Computed values

Formula & Space group & System & Functional & Remark & Result \\
\hline
zincblende InP & F4̄3m & substitutional As on the P site, defect conc. 1E20/cm³, charge 0 & HSE06 (partly with r²SCAN force constants) + T-matrix and Boltzmann transport & the same calculation in r2SCAN missed its lab check & mean phonon-defect scattering rate at 0.5 THz (mass perturbation only) 0.0068 ns⁻¹; mean phonon-defect scattering rate at 1 THz (mass perturbation only) 0.15 ns⁻¹; mean phonon-defect scattering rate at 1.5 THz (mass perturbation only) 1.5 ns⁻¹; mean phonon-defect scattering rate at 2 THz (mass perturbation only) 6.1 ns⁻¹; mean phonon-defect scattering rate at 3 THz (mass perturbation only) 2.7 ns⁻¹ \\
initially bare rutile-phase TiO₂(110) with O replaced by Br (2 Br per O) at an areal density of 0.9 O nm⁻² & - & simulation cell with a 1.15 nm² cross-section parallel to the surface & r²SCAN+rVV10 & a rebuilt layer, which a real surface needn't reach; sensitive to the slab's thickness & ΔV_vac relative to the unmodified surface, referenced to the bulk-like potential in the slab interior 0.39 eV \\
a-Si₄O₅N₂ & - & one Kr atom, min.-energy site, 1 cell, d(center–nearest atom) = 2.63 Å in pristine glass, min. contact d(Kr···O) = 2.85 Å & r²SCAN+rVV10 & not checked against measurements; a learned potential made the glass & solution energy E_sol (gas-phase reference, negative = bound) 0.14 eV; ZPE correction to the solution energy 0.02 eV \\
isolated system of one neutral rhodium atom and one neutral cadmium atom & - & head-on impact, CM-frame energies, lowest electronic state obtained & scalar-relativistic LDA & not checked against measurements & turning-point distance for a collision energy of 1000 eV 0.701 angstrom; turning-point distance for a collision energy of 3000 eV 0.504 angstrom \\
monoclinic ZrO₂ & - & defect pair of a H interstitial and substitutional C on the O site, charge +3, at a 3-fold site of O, C1 symmetry, local vibrational mode: the highest of 5, mainly a stretch of C-H & r2SCAN & - & wave number within the harmonic approximation 3104 cm^-1; harmonic frequency with the defect's H replaced by D 2275 cm^-1; ω_harm (¹²C → ¹³C at the defect's C) 3095 cm^-1 \\
tetragonal (P42/nmc) ZrO2 with Sc on 6.25% of the cation sites and Nb on 6.25% of the cation sites & - & stress-free, one quasi-random Zr28Sc2Nb2O64 cell & LDA & the same calculation in r2SCAN+rVV10 missed its lab check & ΔE vs. Pca2_1 16.3 meV per formula unit \\
a-In-Zn-O (cation ratio In:Zn = 5:1) & - & O atom (bonded to 3 In at 2.05 to 2.11 Å), quenched, defect-free, sample ID 2 & r2SCAN & such values missed their lab check; a learned potential made the glass & NQCC C_Q for ¹⁷O 5.41 MHz; EFG asymmetry parameter η 0.17 \\
activated complex through which H₂ oxidatively adds to Fe(CO)₄ in the gas phase to yield FeH₂(CO)₄ & - & elementary reaction 2 of 2 in the spin-singlet route & ωB97X-D3(BJ) & - & scissile H–H bond distance 1.07 angstrom; Mayer bond order of the hydrogen–hydrogen bond that breaks during the reaction 0.37; r(Fe–H) for the bond made in the reaction 1.54 angstrom; Mayer bond index of the Fe-H bond that the reaction creates 0.52 \\
oxidation of the Si-Si linkage in SiH₂F-SiH₃ (a molecular model of silicon) in aqueous media with H₂O₂ as the oxidant & - & 3 additional explicit water molecules, 1 M etchant, stepwise oxidation & ωB97M-V/C-PCM//B3LYP-D4 & this method missed its lab check & Δ‡G at 25 °C (greatest increase from the reactants or any preceding local minimum) 98.5 kJ mol⁻¹; base-10 logarithm of the per-bond Eyring rate in s⁻¹ at 25 °C and an etchant concentration of 1 mol L⁻¹ -4.5 \\
Al,Sc-codoped polar orthorhombic (Pca2_1) HfO₂ with Al on 6.25% and Sc on 6.25% of the cation sites and compensating vacancies on 3.12% of the O sites & - & stress-free, single Hf₂₈Al₂Sc₂O₆₂ special quasirandom structure, collective polarization reversal through the nonpolar tetragonal intermediate & LDA & the same calculation in r2SCAN+rVV10 missed its lab check; the tetragonal structure is distorted; real films switch at far lower fields & intrinsic coercive field for forward switching, from the steepest slope of the energy path 9.6 MV/cm; ideal coercive field from the steepest point of the switching energy profile, backward 33.3 MV/cm \\
the gas-phase dissociative ionization e⁻ + SnH2(OH2) → SnH2 + H2O⁺ + 2 e⁻ & - & - & B2GP-PLYP-D3(BJ)//ωB97X-D3(BJ) & not checked against measurements & thermochemical threshold at 0 K 12.94 eV \\
gaseous GeF2Br2 & - & name: dibromodifluorogermane & ωB97M-V//ωB97X-D3(BJ) & - & energy of the optimised cation relative to the vertically ionised molecule -0.52 eV; anion relaxation energy (E_relaxed − E_neutral geometry) -1.40 eV \\